Compound & Symmetry & System & Functional & Remark & E$_{surf}$ [J m⁻²] & experiment \\
\hline
IrV$_2$Te$_6$ & C2/m & (100) surface, 9.6 Å thick film & HSE06 & doubtful: it includes the strain energy of another functional's geometry & 0.39 & - \\
SmSeO$_3$Cl & Pnma & (010) surface, 3.6 Å thick film & r2SCAN & doubtful: it includes the strain energy of another functional's geometry & 0.45 & - \\
NiTiSi & P-62m & (10-10) surface, 20.9 Å thick film & HSE06 & doubtful: it includes the strain energy of another functional's geometry & 2.78 & - \\
ferroelectric orthorhombic ZrO$_2$ & - & (110) surface, 3.6 Å thick film & LDA & doubtful: it includes the strain energy of another functional's geometry & 1.33 & ZrO2 (amorphous): mean surface energy 0.7 J/m² (surface enthalpy, derived from experimental data) \\